Mn3Co2 (space group R-3m) by r2SCAN → highest magnetic moment on any atom 3.42 μ_B, magnetization 0.00 T, magnitude of the spin polarization at the Fermi level 0.00 %, min(E_non-FM) − E_FM -63 meV per magnetic atom
monoclinic UBr3F (space group C2/m) by r²SCAN+D4 → interlayer sliding barrier 3.54 meV Å⁻², interlayer slip barrier (harder-to-shear interface if there are two) 3.54 meV Å⁻²
monoclinic Nb5In2 (space group C2/m), (100)-oriented surface by the study of adsorption in HSE06+D4 (starting from r²SCAN's structures) → adsorption energy of hydrogen from HSE06 with the D4 dispersion correction -1.34 eV, adsorption energy of nitrogen from HSE06 with the D4 dispersion correction -3.44 eV, HSE06+D4 adsorption energy difference (H minus N) 2.10 eV
YVO3 (space group Pnma), (121) surface by r²SCAN+U (remark: with the H2O split) → relative energy of adsorption ΔE_ad(H2O) − ΔE_ad(NH3) at a surface metal or metalloid ion -0.49 eV
K3GaTe3 (space group P21/c), (100) surface by r²SCAN+rVV10 → surface formation energy 0.2 J/m2
tetragonal CaYMg6 (space group P4/mmm) by r2SCAN → cell volume per atom 25 Å³ per atom
YIrO4 (space group P21/c) by r2SCAN → formation energy -2.0 eV/atom
tetragonal Mn3Pd9Ga3Al (space group P4/mmm) by r2SCAN (remark: the magnetic order is undecided) → highest magnetic moment on any atom 4.09 μ_B, magnetization 0.67 T, magnitude of the spin polarization at the Fermi level 9 %
triclinic Zr3SnO8 (space group P1), (1-10)-oriented surface, on: cation by r2SCAN (remark: with the H2O and NH3 split) → relative energy of adsorption ΔE_ad(H2O) − ΔE_ad(NH3) at a surface metal or metalloid ion -0.24 eV
monoclinic Ca5CdO6 (space group C2/m), (131)-oriented surface by DD-RSH-CAM, as a correction to r²SCAN → DD-RSH-CAM ionization potential 5.94 eV, DD-RSH-CAM electron affinity -0.15 eV
trigonal CuMn2O6 (space group P-31m) by r²SCAN+U → cell volume per atom 9 Å³ per atom
monoclinic Y2Zn5Si (space group P21/m) by r²SCAN+rVV10 → formation energy -0.5 eV/atom